Calculated properties

Task: estimate the HSE06 result for the (11-20) surface of FeCo6Pd [P3m1] (5.0 Å film).
Answer: maximum site-projected spin moment 3.247 μB